First-principles data

Compound, Space group, System, Method, Remark, Result
TiTa2Mo, Immm, "substitutional tungsten impurity at the tantalum site (W_Ta), 1-in-18 replacement", DFT (PBEsol), -, mean density of states in a window of roughly ±0.4 eV centred on EF 1.130 states/eV per atom
Sr2ZnHg2Al, P-6m2, -, SG4, -, volume 26.3 Å³/atom
NbV3Te8, R-3m, -, BEEF-vdW, -, mean density of states in a window of roughly ±0.4 eV centred on EF 0.735 states/eV per atom; electron spin polarization in an energy window around EF 35.46 %; largest local spin magnetic moment μ_spin 1.239 μB
CoPd5, Cmmm, -, PET-OMat-S (machine-learned potential), without LO-TO splitting, ω_max(Γ) 211 cm^-1
Sr2RhPtN, P4/mmm, -, DFT (r2SCAN), -, ΔEf -0.69 eV per atom
K2AuBr4, P4/mmm, -, HISS, -, mean density of states in a window of roughly ±0.4 eV centred on EF 0.297 states/eV per atom
Ba5Co5O14, P-3m1, "substitutional fluorine impurity at the oxygen site (F_O) (site 1 of 3), 1-in-14 replacement", mBEEF, doubtful: it includes the strain energy of another functional's geometry, substitution energy -2.18 eV
MgCd2Cl6, C2/m, "isolated sheet, 2-layer slab", r2SCAN+D4, -, ionization potential 8.32 eV
CuCoCl3Br, P1, -, HSE12, -, net magnetic moment μ 0.67 μB per atom
ZrTi6Ge4, C2/m, "substitutional aluminum impurity at the germanium site (Al_Ge) (10-fold site), 1-in-12 replacement", DFT (PBEsol), -, mean density of states in a window of roughly ±0.4 eV centred on EF 0.963 states/eV per atom
K2IrBr6, C2/m, "(001) surface plane, slab thickness = 5.9 Å", hybrid DFT (HSE06), -, net magnetic moment μ 0.11 μB per atom
Pb2ZrNbO6, R3m, "substitutional copper impurity at the lead site (Cu_Pb) (site 1 of 2), 1-in-8 replacement", optB88-vdW, -, mean density of states in a window of roughly ±0.4 eV centred on EF 0.317 states/eV per atom
Ca2PtNi3, R-3m, "Ti substituting for Ca, 1 in 8", MS-B86bl, doubtful: it includes the strain energy of another functional's geometry, substitution energy 0.15 eV
PdAu, Pmma, "(100) surface plane, slab thickness = 7.0 Å", optB88-vdW, -, work function 5.70 eV
ZrZn3, P6_3/mmc, "(0001) surface plane, slab thickness = 4.3 Å", DFT (r2SCAN), -, E_surf 1.45 J/m^2
Sc3In2AlN6, P-3m1, "substitutional carbon impurity at the nitrogen site (C_N) (site 3 of 3), 1-in-18 replacement", rSCAN, doubtful: it includes the strain energy of another functional's geometry, substitution energy 3.88 eV
GaAlAsSb, P-4m2, "neutral gallium vacancy defect (Vac_Ga), 32 atoms per supercell, pure elements as reference", DFT (PBEsol), -, E_f 2.46 eV
Hf4C2AsTe, P-6m2, "(11-20) surface, 8.6 Å film", HSE12s, -, work function 3.94 eV
In2Ga4P5As, R3, "substitutional germanium impurity at the phosphorus site (Ge_P) (next to 4 Ga), 1-in-10 replacement", LAK, -, calculated largest Eg near the Fermi energy 1.480 eV; calculated highest occupied to lowest unoccupied eigenvalue gap 0.000 eV
Rh3CoGa4, P4/mmm, "(110) surface plane, slab thickness = 8.4 Å", DFT (r2SCAN), -, E_surf 1.46 J/m^2
LaPtGe2, Cmcm, "(001) surface plane, slab thickness = 8.8 Å", rev-vdW-DF2, -, work function 3.90 eV
Pd7In3, C2/m, -, r2SCAN+SOC, -, mean density of states in a window of roughly ±0.2 eV centred on EF 0.279 states/eV per atom
MnFeNiGa, F-43m, "(110) surface plane, slab thickness = 8.0 Å", PET-OMat-S (machine-learned potential), -, E_surf 1.79 J/m^2
MnNi3, R-3m, "(0001) surface plane, slab thickness = 16.2 Å", DFT (PBEsol), -, net magnetic moment μ 1.19 μB per atom